Simulation summary

| formula | symmetry | theory | average DOS within approximately ±0.4 eV of the Fermi level [states/eV per atom] |
|---|---|---|---|
| tetragonal TaVGe | P4/nmm | r2SCAN | 0.533 |